Simulation summary

rev-vdW-DF2 run on the reaction Ru(PhEt)(chd)* + O* → Ru(cyclo[CH2CHCHCHCHCH])(PhEt)* + OH* on Ru(0001) precovered with 7.5 O per nm², 1.59 nm² cell, PhEt: ethylbenzene, chd: 1,3-cyclohexadiene (remark: this method missed its lab check on clean surfaces' barriers) finished: E_TS − E_IS, with the reactants adsorbed separately as the initial state = 1.02 eV
RPBE//rev-vdW-DF2 run on surface step HI* + Cl* → HCl* + I* on an Mo(110) slab carrying 8.9 preadsorbed Cl atoms per nm², 1.12 nm² surface supercell finished: E_TS − E_IS, with the reactants adsorbed separately as the initial state = 0.92 eV